{"formula": "SrSnO2", "sg": "Pmmn, #59", "xc": "r2SCAN+rVV10", "magnetic moment per atom [μB/atom]": 0.00}
{"formula": "BaCuGa", "sg": "P213, #198", "xc": "DFT-r2SCAN", "magnetic moment per atom [μB/atom]": 0.00}
{"formula": "SrBe8Cd7Si16As32", "sg": "I-4", "xc": "r2SCANh", "magnetic moment per atom [μB/atom]": 0.00}
{"formula": "CaMg6Ga2", "sg": "C2/m, #12", "xc": "DFT-r2SCAN", "magnetic moment per atom [μB/atom]": 0.00}
{"formula": "ScNi2As2", "sg": "P4/nmm, #129", "xc": "DFT-r2SCAN", "magnetic moment per atom [μB/atom]": 0.00}
{"formula": "La4Co3O9", "sg": "Pnma, #62", "xc": "DFT-r2SCAN", "magnetic moment per atom [μB/atom]": 0.00}
{"formula": "Sc12MgCo5", "sg": "Immm", "xc": "DFT-r2SCAN", "remark": "the magnetic order is undecided", "magnetic moment per atom [μB/atom]": 0.00}
{"formula": "Na2UO2(BO3)", "sg": "Cmcm, #63", "xc": "DFT-HSE06", "magnetic moment per atom [μB/atom]": 0.00}